Calculated properties

Within r2SCAN meta-GGA, Ge(PO4)F (Pnma) (at 600 K) is found to have an intragrain lattice thermal conductivity along a for a grain size of 100 nm of 3.6 W/m-K, a κL along b in a single 100 nm grain of 4.9 W/m-K and a κL along c in a single 100 nm grain of 2.3 W/m-K.
Within r2SCAN+U, La2MnO6 (C2/c, monoclinic) is found to have a 1D u_rms(La) at 0 K of 0.033 Å, a 1D u_rms(Mn) at 0 K of 0.039 Å and a 1D u_rms(O) at 0 K of 0.063 Å.